First-principles data

At the PBEsol level, Hᵢ diffusion in Si-I (path: the lowest for long-range travel, charge +1) (remark: the same calculation in r2SCAN missed its lab check) shows an activation volume for migration (positive when the barrier increases with pressure) of -5.6 Å3, a lowest slope of migration energy vs. tensile biaxial strain in the (001) plane among hop orientations of 30 meV/%, a maximum ∂E_m/∂ε_biax over orientations, (001) plane, tensile strain positive of 44 meV/%, a min. dE_m/dε over orientations (uniaxial stress ∥ [110], tensile ε > 0) of 3 meV/% and an upper limit over orientations of the slope of hopping barrier versus tensile strain, uniaxial loading along [110] of 25 meV/%.
At the r²SCAN level, V_Ga-mediated Zr_Ga diffusion in hexagonal GaN (path: the lowest for long-range travel, charge -2) (remark: a rival form or path lies close; not checked against measurements) shows an activation volume for migration (positive when the barrier increases with pressure) of 3.6 Å3, a biaxial strain sensitivity of the activation energy for migration, (001) plane, tension positive of 53 meV/%, a min. dE_m/dε over orientations (uniaxial stress ∥ [100], tensile ε > 0) of 9 meV/% and an upper limit over orientations of the slope of hopping barrier versus tensile strain, uniaxial loading along [100] of 28 meV/%.